Calculated properties

the Ta_Mo defect 1.5 Å beneath the Si-terminated (110) surface of Mo3Si was studied in rev-vdW-DF2, where its height of Ta above the clean surface's top atoms equals -1.48 Å, its displacement of Ta from the lattice site equals 0.05 Å, its distance from Ta to the nearest Mo equals 2.47 Å, its distance from Ta to the nearest Si equals 2.67 Å, its Bader charge of Ta equals 0.69 e and its largest displacement of a host atom equals 0.03 Å.

Within scalar-relativistic r²SCAN, a single gas-phase pair of neutral S and Lu atoms (lowest electronic state found, relative to the separate atoms) (remark: not checked against measurements) is found to have an interaction energy (2 Å apart) of -4.675 eV.

Within optB88-vdW//r²SCAN+rVV10, the reaction MoO2(acac)2 → C10H13MoO6* + H* (by C-H scission; MoO2(acac)2 = bis(acetylacetonato)dioxomolybdenum) at a full inhibitor layer of bis(dimethylamino)dimethylsilane (bound by SiMe2(NMe2)2 → SiC6H17N2* + ½ H2; 2.0 per nm²) on Mo(110) (clean surface) (1.54 nm² cell) (remark: not checked against measurements; the inhibitors move aside, over an unknown barrier) is found to have a transition-state energy (relative to the separated reactants) of -0.33 eV and a shift of the transition-state energy by the inhibitor (inhibited less uninhibited surface, each at its best site) of 5.41 eV.

the gas-phase reaction PH3 → PH2 + H was studied in rev-vdW-DF2//PBE0-D3(BJ), where its reaction enthalpy at 298 K equals 344.7 kJ/mol.

atomic carbon adsorbed as a layer on Rh(111) (1.01 nm² cell) was studied in rev-vdW-DF2 (remark: the surface itself rearranges), where its mean formation energy per adsorbate (12.9 per nm², against CH4(g) and H2(g)) equals 2.62 eV.

Within r²SCAN on HSE06 geometries, the Si–Zn complex (Si(Ga)–Zn(Ga)) in monoclinic IGZO (InGaZnO4) (P2/m) (Ga and Zn ordered in rows, charge +1, spin 1/2, about C1 symmetry, nucleus: Zn with 5 O at 1.95 to 2.17 Å, part of the defect, 2.15 Å from the atom with the most spin) is found to have a net spin on the atom (in its Voronoi cell) of 0.002 electrons.

a single gas-phase pair of neutral Na and Mo atoms (lowest electronic state found, relative to the separate atoms) was studied in scalar-relativistic ωB97M-V (remark: not checked against measurements), where its interaction energy (0.5 Å apart) equals 935.4 eV, its interaction energy (0.6 Å apart) equals 514.5 eV, its interaction energy (0.7 Å apart) equals 299.5 eV, its interaction energy (0.8 Å apart) equals 187.4 eV, its interaction energy (0.9 Å apart) equals 124.2 eV and its interaction energy (1 Å apart) equals 84.27 eV.

Within transition-state theory on HSE06-D3(BJ)//r²SCAN+rVV10, the reaction O-[C4H12NSi]* + Ti(NMe2)4 → O-Ti(NMe2)3* + [C4H12NSi]NMe2 (Ti(NMe2)4 = tetrakis(dimethylamido)titanium) at a full inhibitor layer of bis(dimethylamino)dimethylsilane (bound by SiMe2(NMe2)2 + H* → SiC4H12N* + C2H7N; 2.1 per nm²) on a-SiO2 slab with 4.1 surface OH per nm² (1.45 nm² cell, gas at 10 Pa) (remark: not checked against measurements; an unconfirmed saddle; one patch of a glass that a learned potential made; the slab has a lower form; with estimated vibrations) is found to have a log10 of the rate constant of the reaction from the adsorbed state in s⁻¹ (250 °C) of -12.7.